crystal	symmetry	theory	remark	direction-averaged hole mass m<sub>h</sub> (harmonic mean) [m0]
WMoTe4	C2/m	DFT-LDA	doubtful	1.362
monoclinic ordered Ga<sub>0.75</sub>Al<sub>0.25</sub>N	Cm	DFT-LDA	-	0.564